DFT results

r2SCAN+rVV10 run on β-Si3N4(0001) (NH2: 6.0 nm⁻², NH: 6.0 nm⁻²), band of the twist of CH2 bonded to C and N (3 modes per cell) at the reacting site after the step N-H* + Hf(NEtMe)4 → N-Hf(NEtMe)3* + HNEtMe, cell area 1.5 nm² (remark: not checked against measurements; the product may have lower forms) finished: infrared intensity per cell for polarization perpendicular to the surface = 3.1 km/mol
DFT (PBEsol) run on hydroxylated (-111)-oriented monoclinic HfO2 surface with 2.3 × 10¹⁴ terminal and 2.3 × 10¹⁴ bridging OH per cm², band of the skeletal bend at W bonded to five F and two O (mixed with the Hf-F stretch of F bonded to Hf and W; skeletal bend at Hf bonded to F and six O; the 2nd highest in wavenumber of 3 such; 3 modes per cell) at the reacting site after the step O-H* + WF6 → O-WF5* + HF, cell area 1.3 nm² (remark: not checked against measurements; the product may have lower forms; less sure, as it couples to atoms that were held) finished: infrared intensity per cell for polarization perpendicular to the surface = 10 km/mol
r2SCAN+rVV10 run on (0001)-oriented α-Al2O3 with a hydroxylated surface (15.3 bridging OH sites/nm²), band of the bend of OH bonded to two Al (the highest in wavenumber of 3 such; 4 modes per cell) at the reacting site before the step O-H* + O-HfCl3* → (O)2HfCl2* + HCl (earlier: HfCl4 binds at O-H and loses Cl as HCl), cell area 1.4 nm² (remark: not checked against measurements) finished: infrared intensity per cell for polarization perpendicular to the surface = 54 km/mol
rev-vdW-DF2 run on OH/H-terminated AlN(10-10) (one OH on each surface Al, one H on each surface N), band of the O-H stretch of weakly hydrogen-bonded OH bonded to Al (6 modes per cell), cell area 0.9 nm² (remark: not checked against measurements) finished: infrared intensity per cell for polarization perpendicular to the surface = 77 km/mol
DFT (PBEsol) run on H–Si(100)(2×1) with one Si–H bond per dimer atom, band of the skeletal bend at N bonded to two C and Hf (mixed with the skeletal bend at Hf bonded to three N and Si; Hf-N stretch of N bonded to two C and Hf; the lower in wavenumber of 2 such; one mode per cell) at the reacting site after the step Si-H* + Hf(NEtMe)4 → Si-Hf(NEtMe)3* + HNEtMe, cell area 1.2 nm² (remark: not checked against measurements; the product may have lower forms; rough, from few k-points) finished: infrared band strength per cell, summed over the two in-plane axes = 13 km/mol
DFT (PBEsol) run on (101)-oriented alpha-cristobalite SiO2 with 4.9 Q3 Si-OH surface sites per nm², band of the C-C stretch of CH2 bonded to C and Si (mixed with the C-C stretch of CH3 bonded to C; skeletal bend at Si bonded to C and three O; the higher in wavenumber of 2 such; one mode per cell) at the reacting site after the step O-H* + Si(nPr)(OMe)3 → O-Si(nPr)(OMe)2* + MeOH, cell area 1.6 nm² (remark: not checked against measurements; the product may have lower forms; rough, from few k-points) finished: infrared band strength per cell, summed over the two in-plane axes = 13 km/mol
DFT (PBEsol) run on otherwise H-passivated Ge(001)-(2×1) surface, band of the bend of GeH bonded to two Ge (the lower in wavenumber of 2 such; one mode per cell) at the reacting site after the step GeH3* → GeH* + H2(g) (at the two atoms of one dimer (Ge-GeH3 and Ge-H)), cell area 2.6 nm² (remark: not checked against measurements; the product may have lower forms) finished: infrared intensity per cell for polarization perpendicular to the surface = 0.1 km/mol
rev-vdW-DF2 run on clean Si0.75Ge0.25(001)-2×1, band of the rock of GeH3 bonded to Si (mixed with the motion of the slab's own bonds; 2 modes per cell) at the reacting site after the step GeH4(g) → GeH3* + H* (at the two atoms of one dimer (bare Si and bare Si)), cell area 2.4 nm² (remark: not checked against measurements; the product may have lower forms) finished: infrared intensity per cell for polarization perpendicular to the surface = 1.4 km/mol
DFT (PBEsol) run on clean GaN(0001)-2×2 with Ga adatoms, band of the antisymmetric stretch of H bonded to two Ga (mixed with the symmetric stretch of H bonded to two Ga; one mode per cell) at the reacting site after the step H2O(g) → OH* + H* (at an adatom and the nearest rest atom (bare Ga and bare Ga)), cell area 1.0 nm² (remark: not checked against measurements; the product may have lower forms) finished: infrared intensity per cell for polarization perpendicular to the surface = 9.8 km/mol